orthorhombic Bi3Hf (Cmcm, no. 63)
functional: DFT (LDA)
calculated bandgap: 0.00 eV

cubic RuPu(110) surface (Pm-3m, no. 221), 11.7 Å slab
functional: PBEsol+SOC
remark: doubtful
density of states within about 0.2 eV of the Fermi energy: 2.622 states/eV per atom
maximum site-projected spin moment: 4.647 μ_B
maximum absolute local orbital moment: 2.233 μ_B

monoclinic NiCoRu6Mo4 (Cm, no. 8)
functional: SevenNet-0 (machine-learned potential)
largest normal-mode wavenumber at the simulation cell's Brillouin-zone center: 280.8 1/cm
energy relative to the composition-weighted average of Mo2Ru3Ni and Mo2Ru3Co in their P3m1 forms: -1.594 meV/atom

tetragonal iron indium selenide (I-4, no. 82), Cu_Fe defect, substituted fraction x = 1/5
functional: AM05
net magnetic moment of the simulation cell (spin only): 17 μ_B
maximum site-projected spin moment: 3.511 μ_B

Zr2Ni4GaSb (P-3m1), (10-10) surface, 10.7 Å film
functional: DFT-HSE06
calculated bandgap: 0.00 eV

monoclinic Au2Rb4O(010) surface (C2/m, no. 12), 8.7 Å slab
functional: DFT-r2SCAN
E_vac − E_VBM: 2.60 eV

rhombohedral ordered Cd0.25Hg0.75Te(11-20) surface (R3m, no. 160), 11.5 Å slab
functional: DFT-r2SCAN
surface energy: 0.18 J/m²

monoclinic Pd5Pt2 (C2/m, no. 12), neutral Va_Pt defect, 28-atom host supercell
functional: DFT-r2SCAN
avg. 1NN radial relaxation around the defect (+ outward, − inward): -0.046 Å
max. displacement of host atoms: 0.086 Å

hexagonal SnNb4C2S(11-20) surface (P-6m2, no. 187), 6.5 Å slab
functional: r2SCAN+SOC
work function Φ: 3.89 eV

LuFrSe2, film, in (11-20) orientation,, film thickness ~8 Å, plane indexed on the ordered lattice, Tl replacing the outermost Fr atoms
functional: DFT-r2SCAN
electron affinity (EA): 3.32 eV

monoclinic Zr3Hf3CN3 (Cm, no. 8)
functional: DFT-PBEsol
density of states within about 0.4 eV of the Fermi energy: 0.534 states/eV per atom

rock-salt TmAs (Fm-3m), (110) surface, 6.1 Å film
functional: DFT-r2SCAN
magnetization M: 0.88 μB/atom